Calculated properties

With HISS, we obtain for Pt substituting for Ir (11-fold site) in Mg2Ta2Ir3 (space group R-3m) (1 in 12) a density of states within about 0.4 eV of the Fermi energy of 0.239 states/eV per atom. With optB88-vdW, we obtain for Re substituting for Zr in ZrS (space group P4/nmm) (1 in 16) a density of states within about 0.4 eV of the Fermi energy of 0.498 states/eV per atom. With TM, we obtain for a tungsten atom occupying a palladium lattice site (4-fold site) in trigonal Pd2Si (space group P31m, no. 157) (site fraction 1/18) a density of states within about 0.4 eV of the Fermi energy of 0.349 states/eV per atom. With r2SCAN+SOC, we obtain for YbCuAl2 (space group C2/m) (remark: doubtful: the average over energy may be far from the value at the Fermi level itself, and can even change the other way) a density of states within about 0.4 eV of the Fermi energy of 2.401 states/eV per atom. With BEEF-vdW, we obtain for hexagonal La2Zn6Ge3 (space group P-62m, no. 189) a density of states within about 0.4 eV of the Fermi energy of 0.198 states/eV per atom. With r²SCAN, we obtain for a neutral Mn vacancy in MnIr2Co (space group P4/mmm) (32-atom cell) a density of states within about 0.4 eV of the Fermi energy of 1.073 states/eV per atom, a spin polarization ratio near the Fermi energy of 11.44 %, a net spin magnetization integrated over the cell of 38.17 μB and a largest atomic spin magnetic moment of 3.470 μB. Calculations on W3PN2 (space group P-62c) with PBEsol yield a density of states within about 0.4 eV of the Fermi energy of 0.493 states/eV per atom. Calculations on a lead atom occupying a magnesium lattice site (14-fold site) in tetragonal Ba4Mg3Ag (space group P4/mmm, no. 123) (site fraction 1/12) with HSE06 yield a density of states within about 0.4 eV of the Fermi energy of 0.775 states/eV per atom. Calculations on AlB2-type NbB2 with r²SCAN yield a density of states within about 0.4 eV of the Fermi energy of 0.328 states/eV per atom. With LDA, we obtain for a cobalt atom occupying a nickel lattice site in B20 NiSi (space group P213, no. 198) (12.5% Co substitution) a density of states within about 0.4 eV of the Fermi energy of 0.340 states/eV per atom. Calculations on a lanthanum atom occupying a barium lattice site in orthorhombic BaCd2 (space group Imma, no. 74) (site fraction 1/8) with r²SCAN yield a density of states within about 0.4 eV of the Fermi energy of 0.766 states/eV per atom. Calculations on cubic AgAu3GeSb3 (space group Pm-3m, no. 221) with r²SCAN yield a density of states within about 0.4 eV of the Fermi energy of 0.452 states/eV per atom. Calculations on a neutral gold vacancy in cubic GdAuCu4 (space group F-43m, no. 216) (supercell size: 24 atoms) with r²SCAN yield a density of states within about 0.4 eV of the Fermi energy of 0.446 states/eV per atom, a spin polarization ratio near the Fermi energy of -2.05 %, a net spin magnetization integrated over the cell of 28.89 μB and a largest atomic spin magnetic moment of 6.833 μB. Calculations on a neutral nitrogen vacancy (site 3 of 6) in trigonal Cr3NbTi2N6 (space group P3m1, no. 156) (supercell size: 48 atoms) with PBEsol yield a density of states within about 0.4 eV of the Fermi energy of 0.560 states/eV per atom, a spin polarization ratio near the Fermi energy of 24.10 %, a net spin magnetization integrated over the cell of 25.42 μB and a largest atomic spin magnetic moment of 2.086 μB. With r²SCAN, we obtain for monoclinic Zr3Ti5PN7 (space group C2, no. 5) (long dopant–dopant distance) a density of states within about 0.4 eV of the Fermi energy of 0.419 states/eV per atom. Calculations on monoclinic TaNb4Se2S2 (space group C2/m, no. 12) with GFN1-xTB (tight binding) yield a density of states within about 0.4 eV of the Fermi energy of 1.348 states/eV per atom. With HISS, we obtain for Pd2Au8Al (space group P-1) a density of states within about 0.4 eV of the Fermi energy of 0.264 states/eV per atom. Calculations on monoclinic Sc2TaBC (space group C2, no. 5) with HSE06 yield a density of states within about 0.4 eV of the Fermi energy of 0.364 states/eV per atom and an enthalpy of mixing ΔH_mix from the C2/c end members Sc2TaC2 and Sc2TaB2 of -10.60 meV atom⁻¹. Calculations on monoclinic Nb3WV2C6 (space group Pm, no. 6) with OFR2 yield a density of states within about 0.4 eV of the Fermi energy of 0.454 states/eV per atom. With HSE06, we obtain for a neutral ruthenium vacancy in tetragonal RuCuCo2Al4 (space group I4/mmm, no. 139) (supercell size: 32 atoms) a density of states within about 0.4 eV of the Fermi energy of 0.185 states/eV per atom. With HSE06, we obtain for cubic Ni4AuIn (space group F-43m, no. 216) (remark: not the ground state; doubtful) a density of states within about 0.4 eV of the Fermi energy of 0.633 states/eV per atom. Calculations on rhombohedral Nb2CSb (space group R-3m, no. 166) with MGGAC yield a density of states within about 0.4 eV of the Fermi energy of 0.596 states/eV per atom. With HSE06, we obtain for Ni substituting for Si (3-fold site) in LaPtSi2 (space group C2/c) (1 in 16) a density of states within about 0.4 eV of the Fermi energy of 0.322 states/eV per atom. With HSEsol, we obtain for a neutral germanium vacancy in trigonal Ti6GeSi2 (space group P31m, no. 157) (supercell size: 54 atoms) a density of states within about 0.4 eV of the Fermi energy of 0.463 states/eV per atom.